Simulation summary

Calculations on SbAs₃ (Fdd2) with LDA (remark: doubtful: it includes the strain energy of another functional's geometry) yield an enthalpy of mixing ΔH_mix with respect to pure Imma antimony and Imma arsenic of 11.39 meV/atom.